With r2SCAN+D3(BJ), we obtain for LiKSO4 in I-4 (remark: without LO-TO splitting) a highest-frequency Γ mode without LO–TO splitting of 1131 1/cm. Calculations on LaCo2Ge2 in I4/mmm with HSE06 (remark: without LO-TO splitting) yield a highest-frequency Γ mode without LO–TO splitting of 293 1/cm. Calculations on Sc2YAl2N5 in R3m with r²SCAN (remark: without LO-TO splitting) yield a highest-frequency Γ mode without LO–TO splitting of 720 1/cm. Calculations on K3F2Br in Immm (+4.5% uniaxial strain along [100]) with r²SCAN (remark: without LO-TO splitting) yield a highest-frequency Γ mode without LO–TO splitting of 235 1/cm. With GGA-PBEsol, we obtain for RbMgAgTe2 in I-4m2 (uniaxial [001] strain of -1%) (remark: without LO-TO splitting) a highest-frequency Γ mode without LO–TO splitting of 254 1/cm. Calculations on HfMo2N in Cmmm with HSE03 (remark: without LO-TO splitting) yield a highest-frequency Γ mode without LO–TO splitting of 580 1/cm. Calculations on Pb2BiInS5 in Cmc21 with GGA-PBEsol (remark: without LO-TO splitting) yield a highest-frequency Γ mode without LO–TO splitting of 343 1/cm. Calculations on SrAg5 in F-43m (on the lattice of CaAg5) with PET-OMat-S (machine-learned potential) (remark: without LO-TO splitting) yield a highest-frequency Γ mode without LO–TO splitting of 226 1/cm. Calculations on LiCaScF6 in P3 with PET-MAD-S 1.6 (machine-learned potential) (remark: without LO-TO splitting) yield a highest-frequency Γ mode without LO–TO splitting of 466 1/cm. With GGA-PBEsol, we obtain for VRuNi2 in P4/mmm (remark: without LO-TO splitting) a highest-frequency Γ mode without LO–TO splitting of 276 1/cm. With MACE-MPA-0 (machine-learned potential), we obtain for ordered Ge0.75Sn0.25Te in R-3m (remark: without LO-TO splitting) a highest-frequency Γ mode without LO–TO splitting of 162 1/cm. With r²SCAN, we obtain for KRb3Sr4Bi4 in I4mm (+3.6% (001) biaxial strain, out-of-plane dimension fixed) (remark: without LO-TO splitting) a highest-frequency Γ mode without LO–TO splitting of 136 1/cm. With r²SCAN, we obtain for Mg2SnPbS2Se2 in Cm (+2% uniaxial strain along [001]) (remark: without LO-TO splitting) a highest-frequency Γ mode without LO–TO splitting of 276 1/cm. With PET-OMat-S (machine-learned potential), we obtain for HfTiSn2C4 in P3m1 (remark: without LO-TO splitting) a highest-frequency Γ mode without LO–TO splitting of 686 1/cm. With HSE06, we obtain for CoIr3Sb4Se4 in R3 (using the CoIr3Sb4Te4 cell parameters) (remark: without LO-TO splitting) a highest-frequency Γ mode without LO–TO splitting of 227 1/cm. Calculations on ScHfZr3 in Cm with GGA-PBEsol (remark: without LO-TO splitting) yield a highest-frequency Γ mode without LO–TO splitting of 201 1/cm.